Calculated properties

gallium nitride (GaN), Li atom occupying a Ga lattice site, charge 0, spin 1, about Cs symmetry, nucleus: Ga with 4 N at 1.92 to 1.94 Å, 1.94 Å from the atom with the most spin, mean of 3 alike | hybrid DFT (HSE06) (remark: the isotropic part lacks core polarization) | Fermi contact term for ⁶⁹Ga: -51.8 MHz | anisotropic part (A∥ − a_iso)/2 of the ⁶⁹Ga hyperfine interaction: 0.69 MHz
β-gallium oxide (space group C2/m), C atom occupying an O lattice site, charge +3, spin 1/2, on the O site with 3 Ga at a mean 1.91 Å, about C1 symmetry, nucleus: Ga with 5 O at 1.90 to 2.01 Å, 3.41 Å from the atom with the most spin | PBEsol on HSE06 geometries (remark: this charge is never the stable one; the isotropic part lacks core polarization) | Fermi contact term for ⁶⁹Ga: 44.8 MHz | anisotropic part (A∥ − a_iso)/2 of the ⁶⁹Ga hyperfine interaction: 2.07 MHz